Computed values

* 2H-SiC, starting from the wurtzite structure: PBE+D3 (remark: doubtful: it includes the strain energy of another functional's geometry) relative energy vs. the R3m polymorph 3.21 meV atom⁻¹
* Al2 Mg1 O4 (Imma, No. 74): SCAN (remark: doubtful: it includes the strain energy of another functional's geometry) relative energy vs. the R3m polymorph -9.79 meV atom⁻¹